Computed values

At the r2SCAN+rVV10//rev-vdW-DF2 level, atomic F adsorbed on Si-terminated hexagonal MoSi2(10-11) (remark: the same calculation in rev-vdW-DF2 missed its lab check on binding energies) shows a harmonic free energy of adsorption at 10 Pa (200 °C) of -4.00 eV, a harmonic free energy of adsorption at 10 Pa (300 °C) of -3.79 eV and a harmonic free energy of adsorption at 10 Pa (400 °C) of -3.58 eV.

According to r2SCAN+rVV10//rev-vdW-DF2, BH3 adsorbed on the Mo (111) facet (remark: the same calculation in rev-vdW-DF2 missed its lab check on binding energies) has a harmonic free energy of adsorption at 10 Pa (200 °C) of -1.93 eV, a harmonic free energy of adsorption at 10 Pa (300 °C) of -1.69 eV and a harmonic free energy of adsorption at 10 Pa (400 °C) of -1.44 eV.

According to r2SCAN+rVV10//rev-vdW-DF2, Ru(CH2CHCHCH2)(PhEt) adsorbed on Ru(10-11) (PhEt: ethylbenzene) (remark: the same calculation in rev-vdW-DF2 missed its lab check on binding energies) has a harmonic free energy of adsorption at 10 Pa (200 °C) of -4.39 eV, a harmonic free energy of adsorption at 10 Pa (300 °C) of -4.09 eV and a harmonic free energy of adsorption at 10 Pa (400 °C) of -3.79 eV.